{"formula": "rhombohedral Na3YCl6 (sodium yttrium chloride)", "sg": "R-3", "case": "(11-20) face, thickness t = 3.5 Å", "xc": "DFT (r2SCAN)", "CBM depth below vacuum [eV]": 1.67}
{"formula": "coloradoite (mercuric telluride)", "case": "(110) face, thickness t = 11.5 Å", "xc": "DFT (PBEsol)", "CBM depth below vacuum [eV]": 4.42, "measured": "HgTe (F-43m): electron affinity 5.5 eV"}
{"formula": "rock-salt tin monotelluride", "case": "(001) face, thickness t = 12.6 Å", "xc": "HSEsol", "CBM depth below vacuum [eV]": 3.61, "measured": "SnTe (Fm-3m): electron affinity 4.2 eV (8e+20 carriers per cm³, from Al-Al2O3-SnTe junction, tunnelling)"}
{"formula": "monoclinic CdSn2SeTe2", "sg": "P21/m", "case": "(010) face, thickness t = 6.6 Å", "xc": "DFT (PBE)", "CBM depth below vacuum [eV]": 4.35}
{"formula": "trigonal Al3In3P3Sb2As", "sg": "P31m", "case": "(10-10) face, thickness t = 18.9 Å", "xc": "DFT (r2SCAN)", "CBM depth below vacuum [eV]": 3.95}
{"formula": "BiSbSe2Te", "case": "two-dimensional structure", "xc": "DFT-LDA", "CBM depth below vacuum [eV]": 4.83}
{"formula": "monoclinic BiScSb2Te6", "sg": "Cm", "case": "two-dimensional structure, 3-layer-thick film", "xc": "hybrid DFT (HSE06)", "remark": "doubtful", "CBM depth below vacuum [eV]": 5.54}
{"formula": "γ-TaNO", "case": "(001) face, thickness t = 6.4 Å", "xc": "DFT (PBEsol)", "CBM depth below vacuum [eV]": 4.18}
{"formula": "monoclinic WSeS (tungsten sulfoselenide)", "sg": "C2/m", "case": "two-dimensional structure, layer number N = 1", "xc": "rev-vdW-DF2", "CBM depth below vacuum [eV]": 3.73}
{"formula": "monoclinic ordered InTe0.25Se0.25S0.5", "sg": "Cm", "case": "two-dimensional structure, layer number N = 1", "xc": "PBE+D3(BJ)", "remark": "doubtful", "CBM depth below vacuum [eV]": 4.20}
{"formula": "tetragonal Au4NI", "sg": "I-4m2", "case": "(100) face, thickness t = 7.2 Å", "xc": "DFT (PBEsol)", "CBM depth below vacuum [eV]": 3.88}
{"formula": "orthorhombic Sb2Te3 (antimony tritelluride)", "sg": "Pnma", "case": "two-dimensional structure, 2-layer-thick film", "xc": "DFT-LDA", "CBM depth below vacuum [eV]": 4.37}